Computed values

DFT (r2SCAN) gives a Ni3Si/Si(111) Schottky junction, with C segregation a specific interfacial energy of 0.81 J m⁻².

DFT (r2SCAN) gives a TiSi2/InGaAs2(001) Schottky junction a specific interfacial energy of 1.26 J m⁻².

DFT (r2SCAN) gives a Zr5Si3/Si(100) Schottky junction, with O segregation a specific interfacial energy of 0.12 J m⁻².

DFT (r2SCAN) gives a Pd5B2/InAlP2(001) Schottky junction a specific interfacial energy of 0.60 J m⁻².

DFT (r2SCAN) predicts that a Sc/InAs(100) Schottky junction has a specific interfacial energy of -2.67 J m⁻².

DFT (r2SCAN) gives a TiCu2Al/InAlAs2(001) Schottky junction a specific interfacial energy of 0.80 J m⁻².

DFT (r2SCAN) gives a Pt/ZnSe(001) Schottky junction a specific interfacial energy of 0.76 J m⁻².

DFT (r2SCAN) predicts that a Nb2AlC/diamond(111) Schottky junction has a specific interfacial energy of 2.20 J m⁻².

DFT (r2SCAN) predicts that a HfPt3/6H-SiC(000-1) Schottky junction has a specific interfacial energy of 1.50 J m⁻².

DFT (r2SCAN) predicts that a Nb/AlN(0001) Schottky junction has a specific interfacial energy of 1.92 J m⁻².

DFT (r2SCAN) gives a Mo3P/Ge(110) Schottky junction a specific interfacial energy of 1.11 J m⁻².

DFT (r2SCAN) gives a ScPt3/ZnTe(001) Schottky junction a specific interfacial energy of 0.93 J m⁻².

DFT (r2SCAN) gives a Ta/InAs(100) Schottky junction a specific interfacial energy of -0.21 J m⁻².

DFT (r2SCAN) predicts that a Ti5Sn3/Si(111) Schottky junction has a specific interfacial energy of -0.02 J m⁻².

DFT (r2SCAN) predicts that a MgCu2/Si(110) Schottky junction has a specific interfacial energy of 0.80 J m⁻².

DFT (r2SCAN) predicts that a NiSi2/GaN(000-1) Schottky junction has a specific interfacial energy of 1.32 J m⁻².

DFT (r2SCAN) predicts that a TiNi3/ZnO(000-1) Schottky junction has a specific interfacial energy of 1.43 J m⁻².

DFT (r2SCAN) gives NbPtSi on 6H-SiC(0001) a specific interfacial energy of 1.90 J m⁻².

DFT (r2SCAN) gives VPt on Si(001) a specific interfacial energy of 0.34 J m⁻².

DFT (r2SCAN) predicts that a ScRh3/GaAs(110) Schottky junction has a specific interfacial energy of -0.27 J m⁻².

DFT (r2SCAN) predicts that an Ir/Ga2AsSb(001) Schottky junction has a specific interfacial energy of 0.72 J m⁻².

DFT (r2SCAN) gives a LaPt5/Ga2AsSb(001) Schottky junction a specific interfacial energy of 0.07 J m⁻².

DFT (r2SCAN) predicts that Cr3Ge on InP(001) has a specific interfacial energy of 1.42 J m⁻².

DFT (r2SCAN) gives a NbCr2/Si(110) Schottky junction a specific interfacial energy of 0.26 J m⁻².

DFT (r2SCAN) predicts that a ZrGa2/Ge(100) Schottky junction has a specific interfacial energy of 0.64 J m⁻².

DFT (r2SCAN) predicts that an Y3Ge5/InP(100) Schottky junction has a specific interfacial energy of -0.28 J m⁻².

DFT (r2SCAN) gives a WNi4/AlP(001) Schottky junction a specific interfacial energy of 0.60 J m⁻².

DFT (r2SCAN) predicts that a Hf5Si3/Si(100) Schottky junction, with B segregation has a specific interfacial energy of 0.92 J m⁻².

DFT (r2SCAN) predicts that Pb on CdZnTe2(110) has a specific interfacial energy of 0.26 J m⁻².

DFT (r2SCAN) predicts that VB on 4H-SiC(000-1) has a specific interfacial energy of 3.14 J m⁻².

DFT (r2SCAN) predicts that HfN on 6H-SiC(000-1) has a specific interfacial energy of 0.67 J m⁻².

DFT (r2SCAN) predicts that a ScAu/InAlP2(110) Schottky junction has a specific interfacial energy of -0.17 J m⁻².